Calculated properties

MnVO3 in Cc / r2SCAN+U / magnetisation: 0.00 T / lead of parallel spins over the best other order: -8 meV per magnetic atom
Ni$_{2}$TiSiO$_{6}$ in #6 / r2SCAN+U (remark: the magnetic order is undecided) / magnetisation: 0.11 T
perovskite DyVO$_{3}$ / r2SCAN+U (remark: 4f moments left out) / magnetisation: 0.00 T
Mg$_{2}$VSe$_{4}$F in #6 / r2SCAN+rVV10 (remark: the magnetic order is undecided) / magnetisation: 0.13 T / size of the spin polarisation at Fermi level: 57 % / lead of parallel spins over the best other order: -10 meV per magnetic atom
BiSi2O4 in C2 / r²SCAN / magnetisation: 0.00 T / size of the spin polarisation at Fermi level: 0.00 % / lead of parallel spins over the best other order: -17 meV per magnetic atom
FeCrTe$_{5}$ in #14 / r2SCAN+rVV10 (remark: the magnetic order is undecided) / magnetisation: 0.00 T / size of the spin polarisation at Fermi level: 0.00 % / lead of parallel spins over the best other order: -29 meV per magnetic atom
Ba$_{2}$MgIrO$_{6}$ in #225 / r²SCAN / magnetisation: 0.00 T
Cu$_{3}$VO$_{5}$ in #13 / r2SCAN+U (remark: the magnetic order is undecided) / magnetisation: 0.00 T / lead of parallel spins over the best other order: -1 meV per magnetic atom
γ-Fe2SiO4 in Fd-3m / r2SCAN+U / magnetisation: 0.00 T / lead of parallel spins over the best other order: -10 meV per magnetic atom
BaLaTaVO$_{6}$ in #216 / r²SCAN / magnetisation: 0.00 T
ZnNi$_{2}$ZrO$_{5}$ in #14 / r2SCAN+U (remark: the magnetic order is undecided) / magnetisation: 0.24 T / lead of parallel spins over the best other order: -51 meV per magnetic atom
iron monoaluminide (FeAl) in #123 / r²SCAN / magnetisation: 0.00 T / size of the spin polarisation at Fermi level: 0.00 % / lead of parallel spins over the best other order: -179.5 meV per magnetic atom
cobalt monoxide (CoO) in #12 / r2SCAN+U / magnetisation: 0.00 T / lead of parallel spins over the best other order: -56 meV per magnetic atom
iron phosphorus trisulfide (FePS$_{3}$) in #12 / r2SCAN+rVV10 / magnetisation: 0.00 T / lead of parallel spins over the best other order: -71 meV per magnetic atom
KSrTiRuO6 in F-43m / r²SCAN / magnetisation: 0.00 T / size of the spin polarisation at Fermi level: 0.00 % / lead of parallel spins over the best other order: -140.5 meV per magnetic atom
Gd$_{2}$Ni$_{2}$O$_{5}$ in #62 / r2SCAN+U / magnetisation: 0.00 T / lead of parallel spins over the best other order: -21 meV per magnetic atom
Ta$_{2}$O$_{2}$N in #143 / r²SCAN / magnetisation: 0.00 T / size of the spin polarisation at Fermi level: 0.00 % / lead of parallel spins over the best other order: -22 meV per magnetic atom
Pt$_{2}$IrO$_{6}$ in #10 / r²SCAN (remark: the magnetic order is undecided) / magnetisation: 0.03 T / size of the spin polarisation at Fermi level: 37 % / lead of parallel spins over the best other order: 0.0 meV per magnetic atom
BeNiHfS$_{4}$ in #156 / r2SCAN+rVV10 / magnetisation: 0.00 T / size of the spin polarisation at Fermi level: 8 %
chromium(II) orthosilicate (Cr$_{2}$SiO$_{4}$) in #70 / r2SCAN+U / magnetisation: 0.00 T
CoMnS$_{2}$ in #156 / r²SCAN / magnetisation: 0.00 T
MnRuO$_{4}$ in #14 / r2SCAN+U / magnetisation: 0.00 T
lithium manganate (LiMn$_{2}$O$_{4}$) in #74 / r2SCAN+U (remark: the magnetic order is undecided) / magnetisation: 0.50 T / lead of parallel spins over the best other order: -8 meV per magnetic atom